GaAlN2 [P3m1], (11-20) surface, 9.5 Å film / r2SCAN (remark: doubtful: it includes the strain energy of another functional's geometry) / surface energy: 2.22 J m-2
Co2Fe [P-3m1, No. 164], (0001)-oriented surface, slab thickness = 6.1 Å / PBE / magnetic moment per atom: 1.92 Bohr magnetons per atom
ZnMg2Si3N6 [Cm, No. 8], (010)-oriented surface, slab thickness = 13.8 Å / PBE / valence band maximum below the vacuum level: 4.53 eV
geikielite (MgTiO3) [R-3], (0001) surface, 9.4 Å film / SevenNet-l3i5 (machine-learned potential) / surface energy: 1.61 J m-2